DFT results

[HSE06] Si vacancy with added 4 H near the interface of SiO2 on the polar faces of 4H-SiC, depth 0.7 Å in the 4H-SiC, SiO2 on Si-face (0001), interface 1 (remark: one site in one model; a metastable level; a broken-symmetry spin state; its depth differs with its charge; this method missed its lab check): transition level above valence band of 4H-SiC (+2/+1) = 0.88 eV